SrCdIn2Ge (I4mm) by r2SCAN → density 6.278 g/cm³, mean distance to the nearest neighbour 2.913 Å, lattice constant a 4.768 Å, lattice constant c 11.69 Å, mean distance from the Cd site to its 5 nearest neighbours 2.833 Å
Mg2IrAl3 (P63/mmc) by PET-OMat-S (machine-learned potential) → formation energy -0.44 eV/atom
YMn2Cu (R3m, no. 160) by MACE-MPA-0 (machine-learned potential) → elastic constant C44 39.24 GPa, Poisson's ratio (Hill average) 0.289, longitudinal speed of sound in a polycrystal 4.708 km/s, transverse speed of sound in a polycrystal 2.564 km/s, elastic Debye temperature 326.7 K
ordered InAs0.25P0.75 (Cm, no. 8) by HSE06 → calculated band gap 1.17 eV
Ti2SSeTe2 (P3m1, no. 156) by rVV10 → density of states within about 0.2 eV of the Fermi level 0.435 states/eV per atom, shear modulus (Hill average) 17.68 GPa, Young's modulus (Hill average) 45.07 GPa, elastic constant C11 89.19 GPa, elastic constant C12 25.37 GPa, elastic constant C13 14.62 GPa
Cd2Be2S3Se (R3m, no. 160) by r2SCAN → lowest optical phonon at the zone centre (negative if imaginary) 31.94 cm⁻¹, mean electronic relative permittivity 5.454, long-wavelength refractive index (mean over directions) 2.335, birefringence (extraordinary less ordinary index) 0.088
CsCl3 (R-3m, no. 166) by MACE-MPA-0 (machine-learned potential) → shear modulus (Hill average) 6.11 GPa, Young's modulus (Hill average) 15.57 GPa, elastic constant C11 23.25 GPa, elastic constant C12 10.87 GPa, elastic constant C13 3.25 GPa, elastic constant C33 22.97 GPa
CsKBiF6 (P3m1) by HSE06 → density of states within about 0.2 eV of the Fermi level 0.503 states/eV per atom
AsSeCl (C2/m, no. 12) by HSE06+D3(BJ) → calculated smallest direct gap 1.840 eV, hole mass (harmonic mean over directions) 0.714 m_e
VCr3S6 (R-3, no. 148) by GAM (remark: not the ground state) → formation energy -0.51 eV/atom
BaCa2SeO6 (R-3, no. 148) by HSE06 → calculated band gap 4.63 eV
Na2Ag2ThS4 (C2/m, no. 12) by r2SCAN → hole mass (harmonic mean over directions) 0.865 m_e
RuMo3CN (Imm2, no. 44) by SevenNet-0 (machine-learned potential) → volume 12.2 Å³/atom
K2MgGeSeS3 (Cm, no. 8) by PBEsol → hole mass (harmonic mean over directions) 0.885 m_e, shear modulus (Hill average) 14.90 GPa, Young's modulus (Hill average) 37.65 GPa, highest zone-centre vibration of the computed cell 381.1 cm⁻¹, energy of mixing from K2MgGeSe4 and K2MgGeS4 in the I-42m structure 3.578 meV/atom, Poisson's ratio (Hill average) 0.264
HfTiSe2Te2 (Pm, no. 6), (100) plane strained biaxially by +1.5% by vdW-DF-C09 → volume 25.5 Å³/atom
CoTaO3 (R-3, no. 148), constrained to the CoVO3 lattice by PBEsol (remark: without LO-TO splitting) → highest zone-center phonon 689 cm-1